## the gas-phase ligand exchange Pt(MeCp)(CH3)3 + Al(C2H5)3 → Pt(C2H5)(MeCp)(CH3)2 + Al(C2H5)2(CH3)
transition-state theory with Eckart tunneling on ωB97M-V//ωB97X-D3(BJ) results
remark: not checked against measurements; a lower saddle may exist
log10 of the fraction of collisions leading to reaction at 100 °C (high-pressure limit): -18.6
log10 of the fraction of collisions leading to reaction at 200 °C (high-pressure limit): -16.4
log10 of the fraction of collisions leading to reaction at 300 °C (high-pressure limit): -14.9
log10 of the fraction of collisions leading to reaction at 400 °C (high-pressure limit): -13.8

## an isolated pair of neutral Hf and Hg atoms, lowest electronic state found, positive if the Hg end is positive
scalar-relativistic r²SCAN results
dipole moment function μ(R) at R = 1.6 Å: -3.63 D
dipole moment function μ(R) at R = 1.8 Å: -3.20 D
dipole moment function μ(R) at R = 2 Å: -2.53 D
dipole moment function μ(R) at R = 2.2 Å: -0.59 D
dipole moment function μ(R) at R = 2.4 Å: -0.38 D
dipole moment function μ(R) at R = 2.6 Å: -0.28 D

## gas-phase Sc(N(CH3)2)3 + H -> Sc(CH3NCH2)(N(CH3)2)2 + H2
transition-state theory with Eckart tunneling on PBE0-D3(BJ)//ωB97X-D3(BJ) results
remark: not checked against measurements; in ωB97M-V at 300 °C it's limited by collisions, so only an upper bound; overstated, as the saddle lies below the reactants
log10(k∞/cm³ molecule⁻¹ s⁻¹) at 100 °C: -8.7
log10(k∞/cm³ molecule⁻¹ s⁻¹) at 200 °C: -8.6
log10(k∞/cm³ molecule⁻¹ s⁻¹) at 300 °C: -8.6
log10(k∞/cm³ molecule⁻¹ s⁻¹) at 400 °C: -8.6

## the reaction AlCl3* + NiCl2* → AlCl4* + NiCl* on Al-terminated NiAl(100)
optB88-vdW//rev-vdW-DF2 results
remark: the same calculation in rev-vdW-DF2 missed its lab check; close to its periodic image, so may depend on the cell's size
activation energy Ea (reference: reactants adsorbed separately): 0.78 eV

## elementary step CN* -> C* + N* on the Pt(111) surface
optB88-vdW//rev-vdW-DF2 results
remark: the same calculation in rev-vdW-DF2 missed its lab check; the saddle has no imaginary mode on a rigid slab; a much lower path may exist
activation energy from the adsorbed reactant: 1.70 eV

## missing O atom with H added, near the boundary of amorphous ZrO2 on amorphous Al2O3, z = 0.6 Å into amorphous ZrO2, with z = 0 at interface 1
DFT-r2SCAN results
remark: one site in one model; a lower structure may be missing; the passivant doesn't stay bonded at the defect; a nearby site is lower; a lower state of another sort isn't counted; includes a wider rearrangement of the stack; its depth differs with its charge; not checked against measurements
energy released on binding a free H atom, with the Fermi level at the valence-band maximum of amorphous ZrO2: 4.30 eV
dissociation energy for release of a free H atom, EF at midgap of a-ZrO2: 2.31 eV

## H2O-mediated scission of the Si-N bond in SiF2-NH of the SiF2NH(SiH2NH) ring (Si3N4 cluster model) in aqueous solution, neat H₂O, associative path, 3 added explicit H₂O
ωB97M-V/C-PCM//B3LYP-D4 results
remark: this method missed its lab check; the change with temperature is unreliable; ωB97M-V's Si-N barriers are far below those from measured etch rates
lg(k/s⁻¹) per bond from Eyring theory in pure H2O at 80 °C: 6.4
lg(k/s⁻¹) per bond from Eyring theory in pure H2O at 160 °C: 6.0

## dangling bond of N3≡Ga• type near the SiO2 interface with both polar faces of Al0.25Ga0.75N, 0.6 Å into the Al0.25Ga0.75N from interface 1, the metal face, (0001), of Al0.25Ga0.75N against SiO2, total charge 0, reaction: Ga-H → bare Ga + H on a nearby anion
DFT-r2SCAN results
remark: one path at one site in one model; the end is hardly a minimum; the products have a lower arrangement; not checked against measurements
Ea,rev: 0.01 eV
reaction energy: 1.96 eV